Calculated properties

According to r2SCAN, Ba3La2C5O15F2 [#12] has an electron Frohlich coupling of 17.1.

At the r2SCAN level, Mo5Bi14O36 [#5] shows an electron Frohlich coupling of 5.84.

According to r2SCAN+rVV10 and r2SCAN, TiPb15O17 [#25] has an electron Frohlich coupling of 1.36, an electron polaron binding of 71 meV, an electron polaron mass of 0.73 m_e, a hole Frohlich coupling of 2.53, a hole polaron binding of 135 meV and a hole polaron mass of 4.1 m_e.

At the r2SCAN+rVV10 and r2SCAN level, aluminum monoselenide [#186] shows an electron Frohlich coupling of 0.500, an electron polaron binding of 21 meV and an electron polaron mass of 0.60 m_e.

According to r2SCAN, calcium oxalate [#53] has an electron Frohlich coupling of 9.29.

According to r2SCAN, 10H-silicon carbide [#156] has an electron Frohlich coupling of 0.408, an electron polaron binding of 50 meV, an electron polaron mass of 0.57 m_e, a hole Frohlich coupling of 0.667 and a hole polaron binding of 81 meV.

At the r2SCAN level, Al10Ge2O19 [#36] shows an electron Frohlich coupling of 2.49, an electron polaron binding of 214 meV and an electron polaron mass of 1.3 m_e.

According to r2SCAN, P2Te2O9 [#9] has an electron Frohlich coupling of 6.34.

At the r2SCAN level, Al8SiO14 [Pmc21] shows an electron Frohlich coupling of 2.22, an electron polaron binding of 208 meV and an electron polaron mass of 1.1 m_e.

According to r2SCAN, BeS [R3m] has an electron Frohlich coupling of 0.639 and an electron polaron binding of 54 meV.